{"compound": "ordered Ta0.5Nb0.5P", "space_group": "Pc, no. 7", "method": "PW91", "remark": "doubtful: it includes the strain energy of another functional's geometry", "NbP–TaP mixing energy (I41md endmembers as reference) [meV per atom]": -1.832}